DFT results

Compound & Symmetry & Method & Result & measured \\
\hline
Sc3BO6 & Cmc21 & HSE06+D3 & energy of formation -3.48 eV/atom & - \\
tellurium(IV) fluoride & P2₁2₁2₁ & HSE06 & calculated least direct gap 5.88 eV; calculated band gap with spin-orbit coupling 5.71 eV & - \\
Ti₄N & Pmna & r²SCAN & volume 14.6 Å³/atom & - \\
orthorhombic SrCuO₂ & - & r2SCAN+U & density 5.33 g/cm³; energy above competing phases -8 meV/atom & density = 5.32 g/cm³ (single crystal, X-ray density) \\